First-principles data

Calculations on Ga3Cu12Ir (space group P4/mmm, tetragonal) with SevenNet-0 (machine-learned potential) yield a volume of 12.6 Å³/atom.